[DFT-HSE06] AuGa3Ge2La3 in P31m, Au-site Cd (Cd_Au), 1 in 6: mean density of states in a window of roughly ±0.4 eV centred on EF = 0.363 states/eV per atom
[DFT-PBEsol] Si8Ti7V in Pmmm, Si-site Al (Al_Si) (next to 4 Si, 7 Ti and 1 V), 1 in 16: mean density of states in a window of roughly ±0.4 eV centred on EF = 0.629 states/eV per atom
[vdW-DF2] PtSr2Zn7 in C222, Zn-site Ni (Ni_Zn) (site 4 of 5), 1 in 21: mean density of states in a window of roughly ±0.4 eV centred on EF = 0.480 states/eV per atom
[r²SCAN+SOC] AuBaP in P-3m1, neutral Ba vacancy (V_Ba), 54-atom cell: mean density of states in a window of roughly ±0.4 eV centred on EF = 0.136 states/eV per atom
[HSE12s] Co3Ni5Cu2 in P3m1, Pt substituting for Ni (site 2 of 5), 20% Pt (remark: doubtful: the cell isn't fully relaxed): mean density of states in a window of roughly ±0.4 eV centred on EF = 0.301 states/eV per atom, spin polarization ratio near the Fermi energy = -22.54 %, cell spin magnetic moment = 10.59 Bohr magnetons, max. atomic spin moment ms = 2.289 Bohr magnetons
[HSE12] CaNiN in P42/mmc, B substituting for N, 1 in 8: mean density of states in a window of roughly ±0.4 eV centred on EF = 0.236 states/eV per atom
[DFT-r2SCAN] Ir3Ni5Si8 in Cm, Ir-site Ru (Ru_Ir) (6-fold site), 1 in 6: mean density of states in a window of roughly ±0.4 eV centred on EF = 0.211 states/eV per atom
[DFT-PBEsol] Al4W in Cm: mean density of states in a window of roughly ±0.4 eV centred on EF = 0.337 states/eV per atom
[DFT-HSE06] Al2CuMgPd2Y3 in Amm2, neutral Y vacancy (V_Y) (site 2 of 2), 36-atom cell: mean density of states in a window of roughly ±0.4 eV centred on EF = 0.507 states/eV per atom
[HISS] LaZr2CrN4 in P21/m: mean density of states in a window of roughly ±0.4 eV centred on EF = 0.206 states/eV per atom
[DFT-r2SCAN] Ba6RhSb2 in P31m, neutral H interstitial defect (H_i), 27-atom cell: mean density of states in a window of roughly ±0.4 eV centred on EF = 0.757 states/eV per atom
[DFT-PBEsol] Co5Ga3 in Cmmm, Ga-site Cd (Cd_Ga) (8-fold site), 1 in 12: mean density of states in a window of roughly ±0.4 eV centred on EF = 1.010 states/eV per atom, spin polarization ratio near the Fermi energy = -41.71 %, cell spin magnetic moment = 16.96 Bohr magnetons, max. atomic spin moment ms = 1.741 Bohr magnetons
[HSE06+D3(BJ)] 1T-hafnium(IV) telluride in P-3m1, Te-site Ge (Ge_Te), 1 in 18 (remark: doubtful): mean density of states in a window of roughly ±0.4 eV centred on EF = 0.208 states/eV per atom
[HSEsol] Nb2Mn3Ge in R-3m, neutral Ge vacancy, 24-atom cell: mean density of states in a window of roughly ±0.4 eV centred on EF = 0.717 states/eV per atom, spin polarization ratio near the Fermi energy = 10.07 %, max. atomic spin moment ms = 3.769 Bohr magnetons
[DFT-HSE06] SnS (tin(II) sulfide) in Amm2, S-site N (N_S) (4-fold site), 1 in 12: mean density of states in a window of roughly ±0.4 eV centred on EF = 0.134 states/eV per atom
[DFT (LDA)] Cu2Al3 in P-3m1, Sn substituting for Al (6-fold site), 1 in 18: mean density of states in a window of roughly ±0.4 eV centred on EF = 0.280 states/eV per atom
[DFT-r2SCAN] Sr2IrNi in R3m: mean density of states in a window of roughly ±0.4 eV centred on EF = 1.137 states/eV per atom
[r²SCAN+SOC] Ag3Au in I4/mmm, Au-site Cu (Cu_Au), 1 in 8: mean density of states in a window of roughly ±0.4 eV centred on EF = 0.262 states/eV per atom
[DFT-r2SCAN] MnPtPd2 in P4/mmm: mean density of states in a window of roughly ±0.4 eV centred on EF = 0.741 states/eV per atom, spin polarization ratio near the Fermi energy = -6.31 %, max. atomic spin moment ms = 4.054 Bohr magnetons
[TM] γ-TiAl in P4/mmm, Cd substituting for Al, 1 in 16: mean density of states in a window of roughly ±0.4 eV centred on EF = 0.900 states/eV per atom
[SOGGA] Rh3Ta in P63/mmc: mean density of states in a window of roughly ±0.4 eV centred on EF = 0.687 states/eV per atom
[DFT-PBEsol] Ni6Pt5V in Immm, neutral Ni vacancy (Vac_Ni) (next to 4 Ni, 6 Pt and 2 V), 36-atom cell: mean density of states in a window of roughly ±0.4 eV centred on EF = 1.350 states/eV per atom
[optB88-vdW] Mn8Si in I4/mmm: mean density of states in a window of roughly ±0.4 eV centred on EF = 1.278 states/eV per atom
[DFT-PBEsol] Al4Cu2NiRh in Amm2: mean density of states in a window of roughly ±0.4 eV centred on EF = 0.317 states/eV per atom